Computed values

AlN, H interstitial defect paired with Y replacing Al (H_{i}–Y_{Al}), charge +1, Cs symmetry, atom: the defect's H, with 1 N as neighbours / r2SCAN meta-GGA / largest eigenvalue of the on-site force-constant matrix (all other atoms held fixed): 39.0 eV/Å² / middle eigenvalue of the on-site force-constant matrix with all other atoms held fixed: 3.55 eV/Å² / minimum principal value of the onsite force-constant tensor Φ_ii (all other atoms clamped): 3.02 eV/Å² / harmonic ZPE(H) − ZPE(D): 91 meV
ferroelectric orthorhombic HfO2, H interstitial defect paired with Ti replacing Hf (H_{i}–Ti_{Hf}), charge -3, C1 symmetry, atom: the defect's H, with 2 Hf and 5 O as neighbours / r2SCAN meta-GGA / largest eigenvalue of the on-site force-constant matrix (all other atoms held fixed): 8.90 eV/Å² / middle eigenvalue of the on-site force-constant matrix with all other atoms held fixed: 7.21 eV/Å² / minimum principal value of the onsite force-constant tensor Φ_ii (all other atoms clamped): 4.03 eV/Å² / harmonic ZPE(H) − ZPE(D): 72 meV
4H-CSi, P replacing C paired with Ga replacing Si (PC–GaSi), 4H polytype, charge 0, Cs symmetry, atom: the defect's P, with 3 Si and 1 Ga as neighbours / r2SCAN meta-GGA / largest eigenvalue of the on-site force-constant matrix (all other atoms held fixed): 28.1 eV/Å² / middle eigenvalue of the on-site force-constant matrix with all other atoms held fixed: 27.3 eV/Å² / minimum principal value of the onsite force-constant tensor Φ_ii (all other atoms clamped): 24.8 eV/Å²
β-Ga2O3 [C2/m], Si replacing Ga paired with Li replacing Ga (SiGa–LiGa), charge +1, at a 4-fold site of Ga, C1 symmetry, atom: the defect's Si, with 4 O as neighbours / r2SCAN meta-GGA / largest eigenvalue of the on-site force-constant matrix (all other atoms held fixed): 49.5 eV/Å² / middle eigenvalue of the on-site force-constant matrix with all other atoms held fixed: 38.3 eV/Å² / minimum principal value of the onsite force-constant tensor Φ_ii (all other atoms clamped): 35.7 eV/Å²